Calculated properties

Task: estimate the r²SCAN result for Hf2CoAl8 intermetallic (space group P4/mmm).
Answer: energy given off on taking up F2 10.20 eV per molecule and mass that the first step takes up as F2 13.5 %